amorphous Nb0.7Ga0.3O2.2 on 4H-SiC by r2SCAN with hybrid band edges (remark: a learned potential made the glass) -> hole injection barrier 2.403 eV
cobalt disilicide (111) with a pentatungsten trisilicide (110) overlayer by r2SCAN+rVV10 -> W<sub>sep</sub> 3.65 J/m², minimum atom–atom distance between film and substrate 2.26 angstrom, work function of W<sub>5</sub>Si<sub>3</sub> minus that of CoSi<sub>2</sub> -0.51 eV
molybdenum trioxide (100) with a Ni<sub>2</sub>In<sub>3</sub>(0001) overlayer by r2SCAN+rVV10 (remark: this method failed a lab check: work of separation) -> W<sub>sep</sub> 1.04 J/m²
a-Al<sub>0.6</sub>Si<sub>0.4</sub>O<sub>1.24</sub>N<sub>0.31</sub>–4H-SiC interface by dielectric-dependent PBE0 (remark: a learned potential made the glass) -> calculated E<sub>g</sub> (insulator) 6.672 eV
Ga<sub>2</sub>AsSb(110)–lithium interface by DFT-r2SCAN -> interfacial energy -2.83 J/m²
Bi2Te2S on SnS2 by r2SCAN+rVV10 -> E<sub>b</sub> 13.05 meV/Å^2, interlayer spacing 3.557 angstrom, interface dipole -0.073 eV
a-Ta<sub>0.8</sub>Nd<sub>0.2</sub>O<sub>2.3</sub>–gallium nitride interface by DFT-r2SCAN (remark: a learned potential made the glass) -> mass density of the insulator 7.244 g/cm3, high-frequency dielectric constant of the insulator 4.042
germanium(110)–tungsten carbide interface by DFT-r2SCAN -> interfacial energy 2.57 J/m²
rock salt-type zirconium carbide (110) with a silver(111) overlayer by r2SCAN+rVV10 -> interfacial separation 2.31 angstrom
aluminum arsenide (001)–copper interface by r2SCAN with HSE06 band edges (remark: this method failed a lab check: a barrier's change between two contacts on one III–V crystal; this method failed a lab check: a barrier's change between two nitrides or other such compounds on Si or Ge) -> E<sub>c</sub> − E<sub>F</sub> at the interface 0.96 eV, E<sub>F</sub> − E<sub>v</sub> at the interface 1.04 eV
tetragonal barium titanate (100)/rubidium oxide (111) heterojunction by r2SCAN+rVV10 with HSE06 band edges -> valence-band edge of BaTiO<sub>3</sub> above that of Rb<sub>2</sub>O -2.62 eV, conduction-band edge of BaTiO<sub>3</sub> above that of Rb<sub>2</sub>O -2.09 eV
interface of LaGa<sub>0.25</sub>Sc<sub>0.75</sub>O<sub>3</sub> with Ba<sub>0.5</sub>Ca<sub>0.5</sub>SnO<sub>3</sub> on a (001) PrScO<sub>3</sub> substrate by a dielectric-dependent hybrid + SOC (remark: this method failed a lab check: barrier for electrons) -> conduction-band edge of Ba<sub>0.5</sub>Ca<sub>0.5</sub>SnO<sub>3</sub> above that of LaGa<sub>0.25</sub>Sc<sub>0.75</sub>O<sub>3</sub> -3.051 eV
gallium nitride (0001)–NbPtSi interface by r2SCAN with HSE06 band edges (remark: this method failed its lab check) -> E<sub>c</sub> − E<sub>F</sub> at the interface 1.10 eV, E<sub>F</sub> − E<sub>v</sub> at the interface 2.06 eV
titanium monoselenide (10-10)/molybdenum diselenide (0001) contact by r2SCAN+rVV10 with HSE06 band edges (remark: this method failed a lab check: a barrier's change between two metals on one substrate) -> E<sub>c</sub> − E<sub>F</sub> at the interface 0.32 eV, E<sub>F</sub> − E<sub>v</sub> at the interface 1.08 eV
andalusite-type Al<sub>2</sub>SiO<sub>5</sub>(001) with a platinum(001) overlayer by r2SCAN+rVV10 with HSE06 band edges -> E<sub>c</sub> − E<sub>F</sub> at the interface 4.15 eV
6H-SiC(000-1)–hafnium nitride interface by r2SCAN with HSE06 band edges (remark: this method failed its lab check) -> E<sub>c</sub> − E<sub>F</sub> at the interface 0.90 eV, E<sub>F</sub> − E<sub>v</sub> at the interface 2.01 eV
β-YF3-type yttrium fluoride (001) with an indium(101) overlayer by r2SCAN+rVV10 -> interfacial separation 2.47 angstrom
R-3m Sb(0001) on P21 HfZrO4(001) [ferroelectric hafnia (100)] by r2SCAN+rVV10 with HSE06 band edges (remark: this method failed a lab check: a barrier's change between two metals on one substrate) -> E<sub>c</sub> − E<sub>F</sub> at the interface 1.71 eV, E<sub>F</sub> − E<sub>v</sub> at the interface 4.01 eV
RhSi on Si(110), with segregated Mo by DFT-r2SCAN -> interfacial energy 1.03 J/m²
a-Al<sub>2</sub>O<sub>3</sub> with a Ti<sub>3</sub>Ta metal gate by DFT-r2SCAN (remark: a learned potential made the glass) -> work function of the separated electrode 3.632 eV, unrelaxed work of separation 3.826 J/m²
Na(110) on WSi2(001) (molybdenum disilicide structure) by r2SCAN+rVV10 -> W<sub>sep</sub> 1.55 J/m², work of adhesion (capped at twice the metal surface energy) 0.53 J/m², Young's contact angle 0 °, interfacial separation 2.08 angstrom
hafnium triselenide (001) with a scandium nitride (100) overlayer by r2SCAN+rVV10 -> W<sub>sep</sub> 0.60 J/m², minimum atom–atom distance between film and substrate 3.05 angstrom, interface dipole -1.48 eV
Zr-terminated orthorhombic perovskite-type calcium zirconate (010) with a titanium aluminide (101) overlayer by r2SCAN+rVV10 with HSE06 band edges -> E<sub>c</sub> − E<sub>F</sub> at the interface 1.58 eV
silica(001) [P4<sub>1</sub>2<sub>1</sub>2] with a hexagonal gallium nitride (10-10) overlayer by r2SCAN+rVV10 -> minimum atom–atom distance between film and substrate 1.75 angstrom, interface dipole -3.53 eV